Simulation summary

Within HISS, an N vacancy with 2 H atoms added near the interface between Al2O3 and GaN(0001) (6.2 Å inside GaN from interface 2, Al2O3/GaN on the (000-1) N face) (remark: one site in one model; the passivant doesn't stay bonded at the defect; not checked against measurements) is found to have a binding energy (positive if bound) relative to 2 free H atoms (charge +3 before and after) of 5.20 eV and a binding energy (positive if bound) relative to 2 free H atoms (Fermi level at the VBM of GaN) of 5.20 eV.